AlN (aluminum nitride), Ge_Al-Ge_Al pair, charge -1, spin 1/2, about Cs symmetry, nucleus: Al with 4 N at 1.82 to 1.90 Å, 4.42 Å from the atom with the most spin, mean of 2 alike
functional: DD-PBE0 on HSE06 geometries
remark: this charge is never the stable one
²⁷Al nuclear quadrupole coupling constant (NQCC): -4.08 MHz
net spin within the atom's Voronoi cell: 0.001 electrons

corundum (Al₂O₃), Mg_Al-Zr_Al pair, charge -1, spin 1/2, about C1 symmetry, nucleus: Al with 6 O at 1.78 to 2.00 Å, 3.62 Å from the atom with the most spin
functional: PBEsol on HSE06 geometries
²⁷Al nuclear quadrupole coupling constant (NQCC): -6.34 MHz
net spin within the atom's Voronoi cell: 0.006 electrons